First-principles data

[r2SCAN+rVV10] freestanding (100)-oriented rutile GeO₂ (P42/mnm) film 6 cation layers thick, double-sided adsorption, 5 H₂O per side per (2×2) cell of 51 Å² (remark: not checked against measurements; some molecules are loosely bound and turn easily; sensitive to the arrangement of H): magnitude of the vacuum potential step across the slab = 0.01 eV, change in ionization potential relative to the bare film (from the bulk VBM, averaged over both surfaces) = -2.08 eV
[PBEsol on r2SCAN+rVV10 geometries] free-standing (100) slab of antipolar orthorhombic (Pbca) HfO₂ with 7 cation layers, orientation given in the axes of a 10.0 × 5.2 × 5.0 Å cell, both faces clean (remark: not checked against measurements): magnitude of the vacuum potential step across the slab = 0.19 eV
[PBEsol on r2SCAN+rVV10 geometries] vacuum-separated Hf₀.₅Zr₀.₅O₂ (100) slab containing 8 cation planes and constructed from the tetragonal structure (space group P42/nmc), indexed using lattice parameters 3.6, 3.6 and 5.2 Å, alternating planes of hafnium and zirconium, uptake of 5 H₂O per 37 Å² cell on each face (remark: not checked against measurements; it may have no barrier to the lower form; some molecules are loosely bound and turn easily; sensitive to the arrangement of H; only metastable): magnitude of the vacuum potential step across the slab = 0.02 eV
[r2SCAN on r2SCAN+rVV10 geometries] freestanding (112̄0)-oriented film of wurtzite GaN (P63mc, 10 cation layers thick), H₂O coverage of 3 per 29 Å² on each side (remark: not checked against measurements; sensitive to the arrangement of H): magnitude of the vacuum potential step across the slab = 0.00 eV
[LDA on r2SCAN+rVV10 geometries] a free-standing (101) film of 5 cation layers cut from tetragonal (P42/nmc) ZrO2, indexed on a 3.6 × 3.6 × 5.2 Å cell, with 4 × (O replaced by NH) on each face per 45 Å² cell (remark: not checked against measurements; sensitive to the arrangement of H): magnitude of the vacuum potential step across the slab = 0.06 eV
[r2SCAN on r2SCAN+rVV10 geometries] isolated (100)-oriented ZnO film with 6 cation layers, taken from the body-centred tetragonal P42/mnm structure, orientation referred to a 5.5 Å × 5.5 Å × 3.3 Å cell, 2×1 periodic cell, after adsorption of 2 HF per 36 Å² on each face (remark: not checked against measurements; sensitive to the arrangement of H): magnitude of the vacuum potential step across the slab = 0.00 eV
[r2SCAN+rVV10] free-standing (010) nanosheet of β-Ga₂O₃ (C2/m) containing 7 layers of cations, orientation given in the axes of a 12.2 × 3.0 × 5.8 Å cell, both faces clean (remark: not checked against measurements): magnitude of the vacuum potential step across the slab = 0.00 eV
[r2SCAN on r2SCAN+rVV10 geometries] freestanding (110)-oriented rutile SnO₂ (P42/mnm) film 4 cation layers thick, double-sided adsorption, 4 HF per side per (2×1) cell of 43 Å² (remark: not checked against measurements; some molecules are loosely bound and turn easily; sensitive to the arrangement of H): magnitude of the vacuum potential step across the slab = 0.00 eV